First-principles data

Crystal; Symmetry; Theory; Calculated Eg^dir [eV]
Ge2SbGaS5; P3m1; HSE06; 0.832